First-principles data

Calculations on a hexagonal MoP(112̄0) slab (11.3 Å thin film) with RPBE yield a DOS within ~0.2 eV of E_F of 0.707 states/eV per atom. Calculations on a Mg₂MnB₆(001) slab in C2/m (18.4 Å thin film) with DFT (PBEsol) yield a DOS within ~0.2 eV of E_F of 0.319 states/eV per atom, a near-E_F spin polarization of 3.83 % and a largest single-site spin moment (m_max) of 2.384 μ_B. With DFT (PBE), we obtain for a (10-10) film of Ta2GaC (about 8 Å thick (on the ordered crystal's own axes)) a DOS within ~0.2 eV of E_F of 0.581 states/eV per atom. With DFT (PBEsol), we obtain for Au₂InSnBi₂ in R3m (remark: doubtful) a DOS within ~0.2 eV of E_F of 0.458 states/eV per atom. With DFT (PBE), we obtain for a fcc In(110) slab (11.8 Å thin film) (remark: doubtful) a DOS within ~0.2 eV of E_F of 0.678 states/eV per atom. With DFT (r2SCAN), we obtain for Cu₂TlTe₂ in I4/mmm a DOS within ~0.2 eV of E_F of 0.336 states/eV per atom. Calculations on a Ti₅NbN₆(100) slab in C2/m (4.5 Å thin film) with DFT (PBE) (remark: doubtful) yield a DOS within ~0.2 eV of E_F of 0.519 states/eV per atom. With revPBE, we obtain for an Ag₃In(112̄0) slab in P6̄m2 (7.7 Å thin film) (remark: doubtful) a DOS within ~0.2 eV of E_F of 0.303 states/eV per atom.